Computed values

Q: What does GGA-PBEsol give for monoclinic W3HfC4 (C2/m, No. 12)?
A: The D(E) averaged from about 0.2 eV below to about 0.2 eV above EF is 0.340 states/eV per atom, the arithmetic mean of the Voigt and Reuss shear moduli is 193.2 GPa, the polycrystalline Young's modulus (Hill) is 487.3 GPa, the Poisson's ratio νH in the Hill approximation is 0.262, the aggregate compressional wave velocity VP is 6.290 km s⁻¹ and the speed of sound (shear waves, polycrystal) is 3.574 km s⁻¹.

Task: estimate the SOGGA result for a (110) slab of tetragonal Ru3Ti5 (P4/mmm, No. 123) (8.6 Å thin film).
Answer: D(E) averaged from about 0.2 eV below to about 0.2 eV above EF 0.760 states/eV per atom

Q: What does DFT-LDA give for a slab cut parallel to the (100) plane of CuRbF3 (approximately 12 Å thick)?
A: The D(E) averaged from about 0.2 eV below to about 0.2 eV above EF is 0.250 states/eV per atom.

Task: estimate the v2-sregTM result for a (11-20) slab of hexagonal AlNi2Nb (P6_3/mmc, No. 194) (10.0 Å thin film).
Answer: D(E) averaged from about 0.2 eV below to about 0.2 eV above EF 0.768 states/eV per atom

Task: estimate the r²SCAN+rVV10 result for a (10-10) slab of hexagonal CrV5 (P6_3/mmc, No. 194) (8.5 Å thin film).
Answer: D(E) averaged from about 0.2 eV below to about 0.2 eV above EF 1.056 states/eV per atom

Task: estimate the r²SCAN result for a (11-20) slab of rhombohedral AlTa2C (R3m, No. 160) (4.6 Å thin film).
Answer: D(E) averaged from about 0.2 eV below to about 0.2 eV above EF 0.486 states/eV per atom

Q: What does GGA-PBEsol give for a (110) slab of tetragonal In3AuTi4 (P4/mmm, No. 123) (6.2 Å thin film)?
A: The D(E) averaged from about 0.2 eV below to about 0.2 eV above EF is 1.337 states/eV per atom.

Q: What does TM give for a (100) slab of tetragonal CuAgBaSb2 (P4/nmm, No. 129) (9.4 Å thin film)?
A: The D(E) averaged from about 0.2 eV below to about 0.2 eV above EF is 0.440 states/eV per atom.